Compound, Space group, Functional, Result
Mg3In4Bi5, C2/m, r2SCAN+rVV10, interband ε2 (3 eV) 15; interband ε2 (5 eV) 4.2
ordered TiIn0.2Al0.8, P4/mmm, r2SCAN meta-GGA, states at the Fermi level 0.79 per eV per atom